First-principles data

Q: What does r²SCAN give for Hf<sub>5</sub>Co<sub>2</sub>Te<sub>2</sub> in Cmcm?
A: The nearest neighbours (Hf–Co) is 2.51 Å and the nearest neighbours (Hf–Te) is 2.93 Å.

Task: estimate the r²SCAN result for Sc<sub>4</sub>Cu<sub>3</sub>Au in Pmmm.
Answer: nearest neighbours (Sc–Cu) 2.77 Å and nearest neighbours (Sc–Au) 2.84 Å

Task: estimate the r²SCAN+rVV10 result for C<sub>18</sub>H<sub>20</sub>N<sub>4</sub>O<sub>4</sub> in P1.
Answer: nearest neighbours (H–N) 1.02 Å, nearest neighbours (C–H) 1.08 Å, nearest neighbours (C–O) 1.24 Å, nearest neighbours (O–N) 1.24 Å, nearest neighbours (C–N) 1.33 Å and nearest neighbours (C–C) 1.37 Å

Task: estimate the r²SCAN+U result for Cs2NaCeF6 in Fm-3m.
Answer: nearest neighbours (Ce–F) 2.29 Å, nearest neighbours (Na–F) 2.31 Å and nearest neighbours (Cs–F) 3.25 Å

Q: What does r²SCAN give for Y<sub>2</sub>Pd<sub>2</sub>In in Cmmm?
A: The nearest neighbours (Pd–Pd) is 2.75 Å, the nearest neighbours (Pd–In) is 2.80 Å and the nearest neighbours (Y–Pd) is 2.88 Å.

Task: estimate the r²SCAN result for YReB4 in Pbam.
Answer: nearest neighbours (B–B) 1.74 Å, nearest neighbours (Re–B) 2.32 Å and nearest neighbours (Y–B) 2.66 Å

Q: What does r²SCAN give for La<sub>8</sub>GaGe<sub>2</sub> in C2/m?
A: The nearest neighbours (La–Ga) is 3.14 Å and the nearest neighbours (La–Ge) is 3.18 Å.

Task: estimate the r²SCAN result for Sc<sub>2</sub>CuSb<sub>4</sub> in P-4m2.
Answer: nearest neighbours (Cu–Sb) 2.51 Å, nearest neighbours (Sb–Sb) 2.99 Å and nearest neighbours (Sc–Cu) 3.02 Å

Q: What does r²SCAN+rVV10 give for NdNpO<sub>2</sub>I<sub>2</sub> in P4mm?
A: The nearest neighbours (Nd–O) is 2.34 Å, the nearest neighbours (Np–O) is 2.36 Å, the nearest neighbours (Np–I) is 3.38 Å and the nearest neighbours (Nd–I) is 3.42 Å.

Task: estimate the r²SCAN+rVV10 result for Cs<sub>3</sub>InI<sub>4</sub> in Cmmm.
Answer: nearest neighbours (In–I) 3.57 Å and nearest neighbours (Cs–I) 3.75 Å

Q: What does r²SCAN give for Ba<sub>2</sub>Ir<sub>3</sub>AuSn<sub>4</sub> in P-4m2?
A: The nearest neighbours (Ir–Sn) is 2.66 Å, the nearest neighbours (Au–Sn) is 2.74 Å and the nearest neighbours (Ba–Ir) is 3.54 Å.

Q: What does r²SCAN give for Co<sub>14</sub>Al in P4<sub>2</sub>/mnm?
A: The nearest neighbours (Co–Co) is 2.25 Å and the nearest neighbours (Co–Al) is 2.36 Å.

Task: estimate the r²SCAN+U+rVV10 result for KBiCuBr6 in C2.
Answer: nearest neighbours (Cu–Br) 2.45 Å, nearest neighbours (Bi–Br) 2.77 Å and nearest neighbours (K–Br) 3.23 Å

Task: estimate the r²SCAN+rVV10 result for TlSmGeS<sub>4</sub> in P2<sub>1</sub>/m.
Answer: nearest neighbours (Ge–S) 2.18 Å, nearest neighbours (Sm–S) 2.82 Å and nearest neighbours (Tl–S) 3.13 Å

Task: estimate the r²SCAN result for MgV<sub>4</sub>Ru<sub>5</sub> in P4/mmm.
Answer: nearest neighbours (V–Ru) 2.48 Å and nearest neighbours (Mg–Ru) 2.76 Å

Q: What does r²SCAN give for Mg<sub>2</sub>RhSn in P6<sub>3</sub>/mmc?
A: The nearest neighbours (Rh–Sn) is 2.61 Å and the nearest neighbours (Mg–Rh) is 2.82 Å.

Q: What does r²SCAN give for SrBi(BF<sub>4</sub>)F<sub>6</sub> in P2<sub>1</sub>/c?
A: The nearest neighbours (B–F) is 1.40 Å, the nearest neighbours (Bi–F) is 1.97 Å and the nearest neighbours (Sr–F) is 2.46 Å.

Task: estimate the r²SCAN+rVV10 result for GePSe in Pnna.
Answer: nearest neighbours (P–P) 2.22 Å, nearest neighbours (Ge–P) 2.35 Å and nearest neighbours (Ge–Se) 2.35 Å

Q: What does r²SCAN give for Ba<sub>3</sub>Sr<sub>2</sub> in R-3m?
A: The nearest neighbours (Ba–Sr) is 4.44 Å.

Task: estimate the r²SCAN+rVV10 result for Rb2Na2SI2 in I4/mmm.
Answer: nearest neighbours (Na–S) 2.63 Å, nearest neighbours (Rb–S) 3.16 Å and nearest neighbours (Rb–I) 3.70 Å

Q: What does r²SCAN give for Pt<sub>4</sub>Au in Immm?
A: The nearest neighbours (Pt–Pt) is 2.76 Å and the nearest neighbours (Au–Au) is 2.82 Å.

Q: What does r²SCAN give for Sr<sub>5</sub>PtIn<sub>2</sub> in Pbam?
A: The nearest neighbours (Sr–Pt) is 3.02 Å and the nearest neighbours (Sr–In) is 3.39 Å.

Task: estimate the r²SCAN result for Ti<sub>3</sub>TaSn<sub>2</sub> in P-3m1.
Answer: nearest neighbours (Ti–Sn) 2.75 Å and nearest neighbours (Ti–Ta) 2.86 Å

Q: What does r²SCAN+rVV10 give for K<sub>2</sub>CuIn<sub>3</sub>Se<sub>6</sub> in C2/c?
A: The nearest neighbours (Cu–Se) is 2.41 Å, the nearest neighbours (In–Se) is 2.58 Å and the nearest neighbours (K–Se) is 3.27 Å.